First-principles data

Cu$_2$O:Na ([Na] = 10^18 cm⁻³, growth temperature 1000 °C, anion share 1) / VASP (PBEsol) / acceptor ionisation energy 0.145 eV
TiPt in Cmcm, (110) surface / PBE / work function φ 3.61 eV
(111)-oriented Au$_2$Ga$_2$InSn surface in Fmm2 / r2SCAN+rVV10 / surface energy per unit area 0.67 J m⁻²
(11-20)-oriented Ga$_4$Mo$_2$Zr$_3$ surface in P6$_3$/mcm / r2SCAN / surface energy per unit area 1.85 J m⁻²
(100)-oriented NbRh surface in Pmma / PBE / surface energy per unit area 2.13 J m⁻²
BaBi$_2$O$_6$ in P-31m / r2SCAN+rVV10 / density 6.98 g cm⁻³ / decomposition energy (negative if stable) 8 meV per atom / E$_{coh}$ 4.26 eV atom⁻¹
Ca$_2$Ge$_4$Mg$_4$Y in Immm / r2SCAN / formation energy per atom -0.59 eV atom⁻¹
Pd$_3$Th in P6$_3$/mmc / r2SCAN / density 12.32 g cm⁻³ / E$_{coh}$ 5.49 eV atom⁻¹ / density of states at the Fermi energy 0.296 per eV per atom
CaPtSi$_3$ in I4mm / r2SCAN / density 6.04 g cm⁻³ / decomposition energy (negative if stable) 13 meV per atom / E$_{coh}$ 5.03 eV atom⁻¹ / density of states at the Fermi energy 0.28 per eV per atom
Ac2Sn2O7 in Imma / r2SCAN / density 8.23 g cm⁻³ / decomposition energy (negative if stable) 35 meV per atom / E$_{coh}$ 5.77 eV atom⁻¹
cubic perovskite AgF$_3$Mg in Pm-3m / r2SCAN / shear modulus 44 GPa / tensile modulus 115 GPa
sudburyite (PdSb) in P63/mmc / r2SCAN+rVV10 / formation energy per atom -0.43 eV atom⁻¹
Pr2Ti2O5S2 in I4/mmm / HSE06 (remark: 4f levels left out) / calculated bandgap 2.06 eV
aluminum-doped 4H-SiC with a doping concentration of 10^19.95 cm⁻³, grown at 2000 °C and anion share 1 / HSE06 with charged-cell correction / acceptor ionisation energy 0.213 eV
GaAs, doped with 10^20.1 cm⁻³ Mg, grown at 550 °C with anion share 0.42 / VASP (PBEsol) / log₁₀ of the free-hole density n$_h$ in cm⁻³ 19.99 / dopant chemical potential relative to saturation 0.409 eV
InP containing 2×10¹⁴ Ca atoms/cm³ and strained by +0.6% / VASP (r2SCAN) / impurity binding energy 28.9 meV / RMS radius 3.38 nm / freezeout temperature 48.3 K